First-principles data

Within r2SCAN on HSE06 geometries, Liᵢ–Sr(Hf) in baddeleyite-type HfO₂ (charge 0, spin 1/2, about C1 symmetry, nucleus: Hf with 7 O at 2.02 to 2.70 Å and 1 Li at 2.57 Å, 2.7 Å from the atom with the most spin) (remark: this charge is never the stable one; the isotropic part lacks core polarization) is found to have an isotropic hyperfine coupling constant of ¹⁷⁷Hf of -14.0 MHz and a ¹⁷⁷Hf dipolar HFC A_dip (A∥ = A_iso + 2A_dip) of -0.30 MHz.
Within DD-PBE0 on HSE06 geometries, the point defect Mn(Hf) in ordered Hf₀.₅Zr₀.₅O₂ [Pc] (polar orthorhombic phase, Hf and Zr in alternate (001) planes, charge -2, spin 5/2, about C1 symmetry, nucleus: Hf with 7 O at 2.05 to 2.28 Å, 3.69 Å from the atom with the most spin) (remark: hardly checked against measurements for such a metal; the isotropic part lacks core polarization) is found to have an isotropic hyperfine coupling constant of ¹⁷⁷Hf of 0.75 MHz and a ¹⁷⁷Hf dipolar HFC A_dip (A∥ = A_iso + 2A_dip) of 0.09 MHz.
Al on Si's site next to Y on Hf's site in HfSiO4 [I41/amd] (charge -1, spin 1/2, about Cs symmetry, nucleus: Hf with 8 O at 2.11 to 2.27 Å, 4.27 Å from the atom with the most spin) was studied in HSE06 (remark: the isotropic part lacks core polarization), where its isotropic hyperfine coupling constant of ¹⁷⁷Hf equals -1.12 MHz and its ¹⁷⁷Hf dipolar HFC A_dip (A∥ = A_iso + 2A_dip) equals 0.12 MHz.